Computed values

1. Pd, under 10 GPa pressure: DFT-LDA average DOS within approximately ±0.2 eV of the Fermi level 1.998 states/eV per atom, mean Fermi speed 3.152 10⁵ m/s